DFT results

Calculations on MgGdPtGe2 [I-4m2] with HSE06 hybrid DFT yield a calculated electronic band gap of 0.0 eV.

With HSE06 hybrid DFT, we obtain for Ru2Rh4In5Ga [I4mm] (+3% uniaxial strain along [110]) a calculated electronic band gap of 0.0 eV.